| formula | space group | theory | density of states within about 0.2 eV of the Fermi level [states/eV per atom] | spin polarisation near the Fermi level [%] | largest spin moment on one atom [μB] |
|---|---|---|---|---|---|
| Nb2Co3NiSi4 | P-4m2 | vdW-DF-cx | 0.614 | 1.52 | 0.078 |